Calculated properties

SrThBr6 [Pmma], interstitial Br
functional: r²SCAN+rVV10 with HSE06 band edges
unpaired-spin count for q = +1: 0.00
unpaired-spin count for q = 0: 1
unpaired-spin count for q = -1: 0.00

Ni2GeSi [P21/m], (100) surface, ending in half a plane of Ge over Si
functional: r2SCAN
E_vac − EF: 4.8 eV